DFT results

## Nb6V3O11 (space group C2/m)
r2SCAN+U results
maximum atomic magnetic moment μ_max: 2.16 μ_B
net magnetization: 0.00 T
min(E_non-FM) − E_FM: -175 meV per magnetic atom

## MoRe3B4 (space group P-6m2)
r2SCAN meta-GGA results
formation energy: -0.3 eV/atom

## LiTiPtIn (space group F-43m), temperature: 600, bands: hse06, carriers: holes, doping: 19
perturbation theory (r2SCAN) results
AMSET input high-frequency relative permittivity: 19.9

## Li15Mg9Pd11AgSn12 (space group P3m1)
DFT (PBEsol) results
volume per atom: 16 Å³/atom